At the r²SCAN+rVV10 level, the reaction Si(nPr)(OMe)3 → C6H15O3Si* + H* (by C-H scission, on the surface's metal atoms; Si(nPr)(OMe)3 = trimethoxy(propyl)silane) on distorted bare cubic TaN(100) surface (surface cell area 1.54 nm²) (remark: a structure isn't fully relaxed; its electronic state is in doubt; the ideal slab's distortion is peculiar to this cell) shows a Bader atomic charge of the Ta atom taking part in the reaction, at the transition state of 1.88 e, a Bader atomic charge of the C atom taking part in the reaction, at the transition state of -0.93 e and a Bader atomic charge of the H atom taking part in the reaction, at the transition state of -0.18 e.